Calculated properties

formula, space group, system, method, result
InYTe3, Cmc2_1, -, rev-vdW-DF2, theoretical density 5.43 g/cm^3; decomposition energy (negative if stable) 30 meV atom⁻¹
AgErAs2, P4/nmm, (102)-oriented surface, RPBE, RPBE ΔE_ads(*H) 0.02 eV